## polar orthorhombic hafnium oxide [Pca21], Mg–vacancy complex (Mg_{Hf}–V_{O}), defect charge -1, S = 1/2, O position (3 × Hf, d_avg = 2.10 Å), ~C1 point symmetry
DD-PBE0 on HSE06 geometries results
remark: the electron may be partly the host's own
sum of Hf atomic spin populations: 0.50 electrons
sum of Mg atomic spin populations: 0.13 electrons
sum of O atomic spin populations: 0.38 electrons